Q: What does r2SCAN give for CuSr2 (Pnnm, No. 58)?
A: The lowest optical phonon at the zone centre (negative if imaginary) is 35.98 cm⁻¹.